Computed values

Compound	Space group	Theory	Net magnetic moment [μB/atom]
orthorhombic LaN$_{5}$Ni$_{2}$Th$_{2}$	Immm	DFT-PBEsol	0.0